Calculated properties

The etch step CF4(g) → CF3 (on 1 C) + F (on 1 C) (CF4 breaking its C-F bond) on bare diamond(100), with symmetric dimers (2×1) (1.01 nm² cell) was studied in transition-state theory on r2SCAN+rVV10 (remark: not checked against measurements; r2SCAN+rVV10's magnetism here may be an artefact), where its log10 of the rate of crossing the barrier in s⁻¹ (from the gas at 1 Torr, per free site, 25 °C) equals -27.1, its log10 of the rate of crossing the barrier in s⁻¹ (from the gas at 1 Torr, per free site, 250 °C) equals -14.0, its log10 of the rate of crossing the barrier in s⁻¹ (from the gas at 1 Torr, per free site, 600 °C) equals -6.8, its log10 of the rate constant of crossing the barrier in s⁻¹ (from the adsorbed state, 25 °C) equals -20.4 and its log10 of the rate constant of crossing the barrier in s⁻¹ (from the adsorbed state, 250 °C) equals -6.0.